Computed values

| compound | space group | system | functional | remark | change in rigid work of separation per Au atom relative to the pure crystal [eV] | theoretical cohesive strength for rigid-block separation [GPa] | relative change in maximum cleavage stress compared with the pristine crystal [%] |
|---|---|---|---|---|---|---|---|
| Rh | Fm-3m | cleavage through a sheet of Au on Rh sites in the (111) plane, 4.0 Au per nm² or 1 per 4 primitive cells of the plane, neutral cell, cut between atomic planes 2.19 Å apart | DFT-r2SCAN | not checked against measurements; r2SCAN probably overstates the clean faces' magnetism | -1.00 | 30.1 | -12.9 |